When cubic SrSnO₃ in Pm3̄m, no. 221 is calculated with AM05 (remark: doubtful), the harmonic average of the effective mass of holes over crystal directions is 0.991 m_0.

When Pb7SSe5Te in R3m is calculated with r2SCAN, the theoretical direct gap Eg,dir is 0.726 eV.

We ran r2SCAN on In3Ga3Al4P6Bi4 in Cm and found that its density is 5.321 g/cc, its avg. NN distance rNN is 2.496 Å, its a-axis lattice constant is 34.63 Å, its unit-cell edge length b is 4.198 Å, its c lattice constant is 7.245 Å and its cell angle beta (conventional cell) is 93.97 degrees.

We ran r2SCAN on CuFePb in P4/nmm, no. 129 and found that its total magnetic moment per atom is 0.9 μB per atom.

We ran r2SCAN+SOC on Ta₂Si in I4/mcm, no. 140 (ε_[110] = +0.8%, uniaxial) and found that its theoretical bandgap is 0.0 eV. When unstrained Ta2Si (I4/mcm) is measured, the band gap is 0 eV (metallic, no gap).

We ran r2SCAN on Ti₅Au in C2/m, no. 12 and found that its average nearest-neighbor distance at the 14-coordinate Ti site is 2.993 Å.

We ran PBEsol on Ge2Si2C in Imm2 and found that its mean atomic volume is 17 Å³/atom.

We ran HSE06 on Ti3NbFe2 in P4/mmm (remark: without LO-TO splitting) and found that its ω_max(Γ) is 371 cm-1.

When AlW₅ in C2/m, no. 12 is calculated with PET-OMAD-S (machine-learned potential), the shear modulus (VRH average) is 102.5 GPa, the VRH Young's modulus is 271.0 GPa, the Voigt-Reuss-Hill Poisson ratio ν_VRH is 0.322, the longitudinal sound speed in the polycrystalline material is 4.808 km s⁻¹, the polycrystalline transverse sound velocity is 2.463 km s⁻¹ and the θD from elastic constants is 329.4 K.

When Zn₃Ge in Immm, no. 71 is calculated with PBEsol, the average DOS within approximately ±0.4 eV of the Fermi level is 0.303 states/eV per atom.

When Mg₂Ta₂O₇ in C2/m, no. 12 (ε_[100] = -0.5%, uniaxial) is calculated with mBJ, the onset energy of strong light absorption (abs. coeff. 10/μm) is 5.827 eV, the reflectivity at 589 nm is 7.850 %, the index of refraction n for 589 nm light is 1.778, the imaginary refractive index (589 nm) is 0.000, the index of refraction n for 193 nm light is 2.196 and the imaginary refractive index (193 nm) is 0.525.

When Ca₄Cu₃Zn in Pmm2, no. 25 is calculated with SevenNet-0 (machine-learned potential), the mean atomic volume is 24 Å³/atom.

When PbHg₂Te₃ in P3̄m1, no. 164 is calculated with HSE06 (remark: doubtful: it includes the strain energy of another functional's geometry), the enthalpy of formation is -0.2 eV atom⁻¹.

When SrMgO₄ in C2, no. 5 is calculated with PBEsol, the CBM effective mass is 1.33 m_0.

When CuAlS₂ in Pmn2₁, no. 31 is calculated with SevenNet-0 (machine-learned potential), the enthalpy of formation is -0.7 eV atom⁻¹.

We ran r2SCAN on In2SnGeGa2Te6 in Amm2 and found that its a-axis lattice constant is 6.049 Å, its unit-cell edge length b is 6.076 Å, its c lattice constant is 18.81 Å, its density is 6.369 g/cc and its avg. NN distance rNN is 2.945 Å.

We ran OFR2 on TiCr₂AlC₂ in P6₃/mmc, no. 194 (under 10 GPa pressure) and found that its average DOS within approximately ±0.4 eV of the Fermi level is 0.545 states/eV per atom, its spin polarisation near the Fermi level is 30.16 % and its maximum site-projected spin moment is 1.019 μB.

We ran r2SCAN on Al3GaP4S12Se4 in P1 and found that its enthalpy of formation is -0.6 eV atom⁻¹.

When Mg4NiRhPt2Sb4 in I222 is calculated with PET-OMat-S (machine-learned potential), the shear modulus (VRH average) is 21.19 GPa, the VRH Young's modulus is 58.17 GPa, the Voigt-Reuss-Hill Poisson ratio ν_VRH is 0.373, the longitudinal sound speed in the polycrystalline material is 3.658 km s⁻¹, the polycrystalline transverse sound velocity is 1.647 km s⁻¹ and the θD from elastic constants is 203.3 K.

We ran HSE06+D3 on C16H10ZnN4O2 in P-1 and found that its mean atomic volume is 10 Å³/atom.

We ran SevenNet-l3i5 (machine-learned potential) on Tl₄Se₅Te in I4/m, no. 87 and found that its minimum optical phonon frequency ω_min at the Γ point (imaginary modes negative) is -80.05 cm-1.

We ran r2SCAN on TaNbWMo in P4/nmm, no. 129 and found that its average DOS within approximately ±0.4 eV of the Fermi level is 0.705 states/eV per atom and its relative energy E_rel (reference: F4̄3m ordering) is -3.090 meV/atom.

We ran PET-OMat-S+D3(BJ) (machine-learned potential) on Hg₅STe₄ in Imm2, no. 44 (remark: without LO-TO splitting) and found that its ω_max(Γ) is 234 cm-1.

We ran PBEsol on Co2Pd5Cu in I4/mmm and found that its total magnetic moment per atom is 0.7 μB per atom.

We ran PBEsol on Rb₂K₂ZnP₂ in R3̄m, no. 166 (ε_[11̄00] = +2.4%, uniaxial) and found that its elastic strain energy is 1.407 meV/atom and its uniaxial stress (tension positive) is 0.555 GPa.

We ran MS-B86bl on MoTlF₆ in R3̄, no. 148 and found that its mean atomic volume is 26 Å³/atom.

When AuH4WNTe4 in I-4 is calculated with LDA, the mean atomic volume is 19 Å³/atom.

When Pt6Ag2Zn in Fmmm (+3.6% biaxial strain in the (001) plane, other dimensions held) is calculated with PBEsol, the average DOS within approximately ±0.2 eV of the Fermi level is 1.046 states/eV per atom, the elastic strain energy is 52.85 meV/atom and the ⟨σ∥⟩ (tension positive) is 13.98 GPa.

When ZnSc₄As₄S in R3m, no. 160 (ε_[112̄0] = -1%, uniaxial) is calculated with HSE06, the theoretical bandgap is 1.9 eV.

We ran MACE-MPA-0 (machine-learned potential) on SnBi₂ZrO₆ in R3, no. 146 and found that its mean atomic volume is 16 Å³/atom.

When Ta₁₂IrRh₃ in Fm3̄, no. 202 is calculated with OFR2 (remark: doubtful: it includes the strain energy of another functional's geometry), the enthalpy of formation is -0.4 eV atom⁻¹.

We ran LDA on FePt2Zn in P4/mmm and found that its total magnetic moment per atom is 0.8 μB per atom.